DFT results

We ran rVV10 on a sheet of HfTiSSe3 (Pm) (2 layers) and found that its E_vac − E_F is 5.53 eV.
When neutral antisite Mg on the Zn sublattice (site 1 of 2) in MgCdZn6O8 (P3m1) (supercell size: 32 atoms) is calculated with r²SCAN, the average outward breathing displacement of the defect's nearest neighbours is -0.009 Å and the largest atomic shift in the host crystal is 0.023 Å.
We ran r²SCAN+rVV10 on a neutral Zr vacancy in ZrNi4Ag (F-43m) (24-atom cell, from the pure elements) and found that its formation energy is 5.33 eV.
When a (110) film of ZrRhCuIn (about 9 Å thick, with Co for the outermost Cu) is calculated with r²SCAN, the DOS within ~0.2 eV of E_F is 0.709 states/eV per atom.
When the (100) surface of SmAu2Si2 (I4/mmm) (4.3 Å film) is calculated with HSE, the E_vac − E_F is 4.11 eV.
We ran r²SCAN on Mg4La2PtCu (Amm2) and found that its cell length a is 8.228 Å, its unit-cell edge length b is 4.400 Å, its c-axis length is 10.35 Å, its theoretical density is 5.615 g cm⁻³, its average nearest-neighbor distance ⟨d_NN⟩ is 2.829 Å and its minimum nearest-neighbour distance is 2.777 Å.
We ran GGA-PBEsol on the (100) surface of Ca2MgAsSb (Cmc21) (4.4 Å film) and found that its VBM depth below vacuum is 3.52 eV.
When Pt2NiCu9 (0001) (P-3m1) (12.5 Å thin film) is calculated with r²SCAN+rVV10, the surface energy γ is 1.86 J/m^2.
When a C atom occupying a N lattice site in Ti3GeN2 (P63/mmc) (site fraction 1/16) is calculated with GGA-PBEsol, the DOS within ~0.4 eV of E_F is 0.455 states/eV per atom.
When Na10Pd5S9O (P1) (middle pair) is calculated with HSE12 (remark: doubtful: it includes the strain energy of another functional's geometry), the pairwise interaction energy ΔE_int (positive = repulsive) is -0.077 eV.
We ran SCAN+rVV10 on BeCu2Br4 (100) (I-42m) (14.0 Å thin film) and found that its VBM depth below vacuum is 5.80 eV.
When a Zn atom occupying an Ag lattice site in AgCu7 (Fmmm) (site fraction 1/4) is calculated with r²SCAN, the cell length a is 5.160 Å, the unit-cell edge length b is 7.240 Å, the c-axis length is 10.34 Å, the mean distance between the dopant and its 12 nearest neighbours is 2.557 Å and the relative variation of the volume per atom is -1.094 %.
We ran r²SCAN on a S atom occupying a Br lattice site in a sheet of Sr2SeBr2 (site fraction 1/14) and found that its substitutional energy is 2.76 eV.
We ran TASK on CsClF2 (100) (C2/m) (12.5 Å thin film) and found that its electron affinity (EA) is 2.55 eV.
When Hf2Ti2Mn3Ir (Pmmm) is calculated with GGA-PBEsol, the ΔH_f is -0.39 eV per atom.
We ran MACE-MPA-0+D3(BJ) (machine-learned potential) on Ba2PbSc4O9 (R-3m) and found that its volume is 14.4 Å^3/atom.
When a Ba atom occupying a Sr lattice site in β-strontium disilicide (I41/amd) (site fraction 1/10) is calculated with GGA-PBEsol, the substitutional energy is 0.13 eV.
When Hf2TiNbN4 (I-4m2) is calculated with GGA-PBEsol, the DOS within ~0.2 eV of E_F is 0.406 states/eV per atom, the polycrystalline shear modulus in the Voigt-Reuss-Hill approximation is 168.5 GPa, the Young's modulus E in the Hill approximation is 424.6 GPa, the second-order elastic constant C11 is 650.4 GPa, the second-order elastic constant C12 is 118.4 GPa and the second-order elastic constant C13 is 116.9 GPa.
When a Ga atom occupying a Ti lattice site (12-fold site) in Ti5Te4 (I4/m) (site fraction 1/15) is calculated with GGA-PBEsol, the DOS within ~0.4 eV of E_F is 0.765 states/eV per atom.
We ran PET-MAD-S 1.6 (machine-learned potential) on an As atom occupying a P lattice site (site 4 of 4) in RuSi4P4 (P1) (site fraction 1/24) and found that its substitutional energy is 0.52 eV.
When a neutral missing Se atom in Zr6CoSe2 (P31m) (supercell size: 27 atoms) is calculated with GGA-PBEsol, the DOS within ~0.4 eV of E_F is 0.902 states/eV per atom.
When neutral antisite Nb on the Ni sublattice in Nb2PtNi (I4/mmm) (36-atom supercell, elemental reference states) is calculated with GGA-PBEsol, the formation energy is 1.23 eV.
When a neutral missing Ge atom in Si2GeSn (I212121) (32-atom supercell, elemental reference states) is calculated with PET-MAD-S 1.6 (machine-learned potential), the formation energy is 2.47 eV.
We ran BEEF-vdW on PdAu3Al4 (Cc) and found that its volume is 17.4 Å^3/atom.